A Ga atom (neighbours O at 1.83, 1.85, 1.85 and 1.85 Å; nearest metal Zn at 2.89 Å) in low-density amorphous structure of InGaZnO4 at 4.75 grams per cubic centimetre (no defects, quench #2) was studied in r2SCAN ΔSCF (remark: not checked against measurements; a learned potential made the glass), where its Ga 2p BE shift vs. mean Ga BE of the defect-free film equals -0.14 eV.
Within r2SCAN ΔSCF, a Ga atom (with a share of the trapped electrons; neighbours O at 1.83, 1.90 and 1.95 Å; nearest metal Zn at 2.44 Å; 2.75 Å from the defect) at an O vacancy holding one H (charge -1; as H on metal; the missing O was bonded to 2 Ga and 1 Zn; nearest metals Ga at 1.8 Å, Zn at 1.9 Å, Ga at 2.7 Å, Ga at 3.1 Å and Ga at 3.4 Å) in non-crystalline In–Ga–Zn oxide with [In]:[Ga]:[Zn] = 1:1:4 (remark: not checked against measurements; a learned potential made the glass; it may ionize in a larger cell; metals trap two of the electrons, and in HSE06 such forms are almost never as stable as charge +1; without the cell's charged background, about 0.2 eV higher per unit of positive charge) is found to have a Ga 2p BE shift vs. mean Ga BE of the defect-free film of -1.00 eV.
A Ga atom (neighbours O at 1.87, 1.91, 1.94, 1.96 and 2.05 Å; nearest metal Ga at 2.93 Å; 2.72 Å from the defect) at interstitial H (charge +1; as a hydroxyl; nearest metals Ga at 2.4 Å, Ga at 2.5 Å, Ga at 2.5 Å, Ga at 2.7 Å and Ga at 2.8 Å) in glassy Ga2O3 was studied in r2SCAN ΔSCF (remark: not checked against measurements; a learned potential made the glass; without the cell's charged background, about 0.2 eV higher per unit of positive charge), where its Ga 2p BE shift vs. mean Ga BE of the defect-free film equals 0.53 eV.
A Ga atom (with a share of the trapped electrons; neighbours O at 1.90, 1.91 and 1.96 Å; nearest metal Zn at 2.43 Å; 1.75 Å from the defect) at an O vacancy holding one H (charge -1; as H on metal; the missing O was bonded to 2 Ga and 1 Zn; nearest metals Zn at 1.2 Å, Ga at 1.8 Å, Ga at 2.2 Å, Zn at 3.1 Å and Zn at 3.6 Å) in amorphous In-Ga-Zn oxide (In:Ga:Zn = 1:3:2) was studied in r2SCAN ΔSCF (remark: not checked against measurements; a learned potential made the glass; metals trap two of the electrons, and in HSE06 such forms are almost never as stable as charge +1; includes a lasting rearrangement of the glass; without the cell's charged background, about 0.2 eV higher per unit of positive charge), where its Ga 2p BE shift vs. mean Ga BE of the defect-free film equals -0.45 eV.
A Ga atom (with a share of the trapped electrons; neighbours O at 1.86, 1.93 and 1.99 Å; nearest metal Zn at 2.39 Å; 4.5 Å from the defect) at an O vacancy holding one H (charge -1; as H on metal; the missing O was bonded to 1 Ga and 2 Zn; nearest metals Zn at 1.6 Å, Zn at 1.9 Å, Ga at 2.0 Å, Zn at 2.9 Å and Ga at 3.3 Å) in amorphous In-Ga-Zn oxide (In:Ga:Zn = 1:1:2) was studied in LAK ΔSCF on r2SCAN geometries (remark: not checked against measurements; a learned potential made the glass; it may ionize in a larger cell; metals trap two of the electrons, and in HSE06 such forms are almost never as stable as charge +1; without the cell's charged background, about 0.2 eV higher per unit of positive charge), where its Ga 2p BE shift vs. mean Ga BE of the defect-free film equals -0.78 eV.
Within PBEsol ΔSCF on HSE06 geometries, a Ga atom (bonded to 4 O at 1.86 to 1.93 Å; 2.0 Å from the defect's centre; 0.9 Å into the amorphous Al2O3 from the interface) at an O vacancy with added 2 H (charge +2; 0.9 Å into the amorphous InGa3Zn2O8 from the interface) in a stack of amorphous InGa3Zn2O8 with an amorphous Al2O3 overlayer (remark: atoms' shifts narrowly missed their lab check; one small model of the interface; includes a wider rearrangement of the stack) is found to have a Ga 2p chemical shift relative to the same atom in the absence of the defect of 0.27 eV, a contribution of initial-state effects to the gallium 2p XPS shift compared with the same atom without the defect of 0.33 eV and a ΔEB^final(Ga 2p), screening term only, vs. the same atom without the defect of -0.06 eV.
Within HSE06 ΔSCF on r2SCAN geometries, a Ga atom (neighbours O at 1.85, 1.91 and 1.91 Å; H at 1.60 Å; nearest metal Zn at 2.84 Å; 1.6 Å from the defect) at an O vacancy holding one H (charge +1; as H on metal; the missing O was bonded to 1 Ga and 3 Zn; nearest metals Ga at 1.7 Å, Zn at 2.1 Å, Zn at 2.4 Å, Zn at 2.8 Å and Zn at 3.3 Å) in amorphous In-Ga-Zn oxide (In:Ga:Zn = 1:3:6) (remark: not checked against measurements; a learned potential made the glass; without the cell's charged background, about 0.2 eV higher per unit of positive charge) is found to have a Ga 2p BE shift vs. mean Ga BE of the defect-free film of 0.44 eV.
Within HSE06 ΔSCF on r2SCAN geometries, a Ga atom (neighbours O at 1.80, 1.86 and 1.89 Å; H at 1.62 Å; nearest metal Ga at 2.83 Å; 1.62 Å from the defect) at an O vacancy holding one H (charge -1; as H on metal; the missing O was bonded to 1 In and 2 Ga; nearest metals Ga at 1.9 Å, Ga at 2.0 Å, In at 2.2 Å, In at 3.1 Å and Ga at 3.2 Å) in amorphous In-Ga oxide (In:Ga = 1:1) (remark: not checked against measurements; a learned potential made the glass; it may ionize in a larger cell; metals trap two of the electrons, and in HSE06 such forms are almost never as stable as charge +1; without the cell's charged background, about 0.2 eV higher per unit of positive charge) is found to have a Ga 2p BE shift vs. mean Ga BE of the defect-free film of -0.12 eV.
A Ga atom (neighbours O at 1.83, 1.83, 1.84 and 1.87 Å; nearest metal Zn at 3.10 Å; 2.27 Å from the defect) at interstitial H (charge +1; as a hydroxyl; nearest metals Ga at 2.3 Å, Zn at 2.3 Å, Ga at 2.4 Å, Ga at 2.6 Å and Zn at 2.8 Å) in non-crystalline Ga-Zn oxide of metal composition Ga:Zn = 1:1 was studied in r2SCAN ΔSCF (remark: not checked against measurements; a learned potential made the glass; without the cell's charged background, about 0.2 eV higher per unit of positive charge), where its Ga 2p BE shift vs. mean Ga BE of the defect-free film equals 0.54 eV.
A Ga atom (with a share of the trapped electrons; neighbours O at 1.86, 1.87 and 1.90 Å; nearest metal In at 2.66 Å; 3.66 Å from the defect) at an O vacancy holding one H (charge -1; as H on metal; the missing O was bonded to 2 In and 1 Ga; nearest metals Ga at 1.7 Å, In at 2.1 Å, Zn at 2.7 Å, In at 3.4 Å and Zn at 3.5 Å) in non-crystalline In–Ga–Zn oxide with [In]:[Ga]:[Zn] = 4:2:3 was studied in HSE06 ΔSCF on r2SCAN geometries (remark: not checked against measurements; a learned potential made the glass; it may ionize in a larger cell; metals trap two of the electrons, and in HSE06 such forms are almost never as stable as charge +1; includes a lasting rearrangement of the glass; without the cell's charged background, about 0.2 eV higher per unit of positive charge), where its Ga 2p BE shift vs. mean Ga BE of the defect-free film equals -0.65 eV.
A Ga atom (bonded to 4 N at 1.94 to 1.96 Å; 6.3 Å into the GaN from the interface) in a stack of SiO2/GaN(1-100) stack was studied in PBEsol ΔSCF on HSE06 geometries (remark: atoms' shifts narrowly missed their lab check; one small model of the interface), where its EB − ⟨EB⟩ for Ga 2p (average taken inside the GaN) equals 0.00 eV, its initial-state component of the gallium 2p chemical shift from the mean peak position inside the GaN equals 0.00 eV and its final-state contribution to the Ga 2p core-level shift relative to the mean line inside the GaN equals 0.00 eV.
Within HSE06 ΔSCF, a Ga atom (bonded to 4 As at 2.48 to 2.49 Å; 9.1 Å into the In0.5Ga0.5As from the interface) in a stack of Al2O3 on In0.5Ga0.5As(110) (remark: atoms' shifts narrowly missed their lab check; one small model of the interface; the alloy is an ordered stand-in) is found to have an EB − ⟨EB⟩ for Ga 2p (average taken inside the In0.5Ga0.5As) of 0.01 eV.
Within HSE06 ΔSCF on r2SCAN geometries, a Ga atom (neighbours O at 1.81, 1.90 and 1.96 Å; H at 1.62 Å; nearest metal In at 2.99 Å; 1.62 Å from the defect) at an O vacancy holding one H (charge +1; as H on metal; the missing O was bonded to 1 In and 2 Ga; nearest metals Ga at 1.8 Å, In at 2.0 Å, Ga at 2.7 Å, Zn at 3.2 Å and In at 3.3 Å) in non-crystalline In–Ga–Zn oxide with [In]:[Ga]:[Zn] = 2:1:1 (remark: not checked against measurements; a learned potential made the glass; without the cell's charged background, about 0.2 eV higher per unit of positive charge) is found to have a Ga 2p BE shift vs. mean Ga BE of the defect-free film of 0.33 eV.
A random atom in amorphous In-Ga-Zn oxide (In:Ga:Zn = 4:1:1) (defect-free) was studied in HSE06 ΔSCF on r2SCAN geometries (remark: not checked against measurements; a learned potential made the glass), where its Ga 2p BE shift vs. the defect-free film's Ga mean (average of 8 sites) equals -0.02 eV, its Ga 2p binding energy minus its mean over Ga atoms in the defect-free film, lowest of 8 sites equals -0.21 eV, its highest Ga 2p core-level shift among 8 sites, relative to the mean Ga 2p binding energy of the defect-free film equals 0.35 eV, its Ga 2p binding energy shift scatter (1σ, 8 sites) equals 0.19 eV, its site-averaged Ga 2p CLS in 4-fold oxygen coordination (4 sites, site BE minus mean Ga BE in the defect-free film) equals 0.06 eV and its site-averaged Ga 2p CLS in 5-fold oxygen coordination (3 sites, site BE minus mean Ga BE in the defect-free film) equals -0.11 eV.
Within r2SCAN ΔSCF, a Ga atom (neighbours O at 1.85, 1.89, 1.91 and 2.03 Å; H at 1.67 Å; nearest metal Ga at 2.79 Å; 1.67 Å from the defect) at an O vacancy holding one H (charge -1; as H on metal; the missing O was bonded to 2 In and 2 Ga; nearest metals Ga at 2.0 Å, In at 2.1 Å, In at 2.2 Å, Ga at 2.2 Å and In at 3.5 Å) in non-crystalline In–Ga–Zn oxide with [In]:[Ga]:[Zn] = 3:2:1 (remark: not checked against measurements; a learned potential made the glass; metals trap two of the electrons, and in HSE06 such forms are almost never as stable as charge +1; without the cell's charged background, about 0.2 eV higher per unit of positive charge) is found to have a Ga 2p BE shift vs. mean Ga BE of the defect-free film of -0.46 eV.
Within LAK ΔSCF on r2SCAN geometries, a Ga atom (with a share of the trapped electrons; neighbours O at 1.89, 1.91 and 2.02 Å; nearest metal Ga at 2.43 Å; 3.52 Å from the defect) at interstitial H (charge -1; as a hydroxyl; nearest metals Ga at 2.5 Å, In at 2.6 Å, Ga at 2.7 Å, Ga at 3.0 Å and Ga at 3.1 Å) in amorphous In-Ga oxide (In:Ga = 1:5) (remark: not checked against measurements; a learned potential made the glass; metals trap two of the electrons, and in HSE06 such forms are almost never as stable as charge +1; without the cell's charged background, about 0.2 eV higher per unit of positive charge) is found to have a Ga 2p BE shift vs. mean Ga BE of the defect-free film of -0.72 eV.
Within HSE06 ΔSCF on r2SCAN geometries, a Ga atom (neighbours O at 1.79, 1.82 and 1.83 Å; H at 1.67 Å; nearest metal Ga at 3.06 Å; 1.67 Å from the defect) at an O vacancy holding one H (charge -1; as H on metal; the missing O was bonded to 2 In and 2 Ga; nearest metals Ga at 2.0 Å, In at 2.2 Å, In at 2.4 Å, Ga at 2.5 Å and Ga at 3.3 Å) in amorphous In-Ga oxide (In:Ga = 3:1) (remark: not checked against measurements; a learned potential made the glass; it may ionize in a larger cell; metals trap two of the electrons, and in HSE06 such forms are almost never as stable as charge +1; includes a lasting rearrangement of the glass; without the cell's charged background, about 0.2 eV higher per unit of positive charge) is found to have a Ga 2p BE shift vs. mean Ga BE of the defect-free film of -0.11 eV.
Within r2SCAN ΔSCF, a Ga atom (with a share of the trapped electrons; neighbours O at 1.91, 1.99, 2.05 and 2.06 Å; nearest metal Ga at 2.51 Å; 1.42 Å from the defect) at an O vacancy (charge 0; the missing O was bonded to 3 Ga; nearest metals Ga at 1.4 Å, Ga at 1.6 Å, Ga at 2.1 Å, Ga at 2.8 Å and Ga at 3.4 Å) in non-crystalline In–Ga–Zn oxide with [In]:[Ga]:[Zn] = 1:4:1 (remark: not checked against measurements; a learned potential made the glass) is found to have a Ga 2p BE shift vs. mean Ga BE of the defect-free film of -0.40 eV.
Within r2SCAN ΔSCF, a Ga atom (neighbours O at 1.82, 1.89, 1.91 and 1.92 Å; nearest metal Ga at 3.11 Å; 1.91 Å from the defect) at an O vacancy (charge +2; the missing O was bonded to 4 Ga; nearest metals Ga at 1.9 Å, Ga at 2.1 Å, Ga at 2.2 Å, Ga at 2.4 Å and Ga at 3.6 Å) in non-crystalline Ga-Zn oxide of metal composition Ga:Zn = 5:1 (remark: not checked against measurements; a learned potential made the glass; without the cell's charged background, about 0.2 eV higher per unit of positive charge) is found to have a Ga 2p BE shift vs. mean Ga BE of the defect-free film of 0.50 eV.
Within r2SCAN ΔSCF, a complex of substitutional F on the N site and the F interstitial in GaN (charge +1, atom: Ga with 3 N at 1.90 to 1.91 Å and 1 F at 1.93 Å, 1.9 Å from the defect) (remark: such values missed their lab check, which had only other elements) is found to have a binding-energy shift of the Ga 2p photoemission peak from its position in the defect-free material of 1.01 eV, an initial-state contribution to the Ga 2p core-level shift relative to the perfect crystal of 0.90 eV and a final-state contribution to the Ga 2p core-level shift relative to the perfect crystal of 0.11 eV.
Within LAK ΔSCF on r2SCAN geometries, a Ga atom (neighbours O at 1.87, 1.89, 1.92 and 2.00 Å; H at 1.68 Å; nearest metal Ga at 2.94 Å; 1.68 Å from the defect) at an O vacancy holding two H (charge +2; as one H on metal and a hydroxyl; the missing O was bonded to 1 In and 2 Ga; nearest metals Ga at 2.0 Å, In at 2.0 Å, Ga at 2.5 Å, Zn at 3.5 Å and Ga at 3.5 Å) in non-crystalline In–Ga–Zn oxide with [In]:[Ga]:[Zn] = 2:3:1 (remark: not checked against measurements; a learned potential made the glass; without the cell's charged background, about 0.2 eV higher per unit of positive charge) is found to have a Ga 2p BE shift vs. mean Ga BE of the defect-free film of -0.18 eV.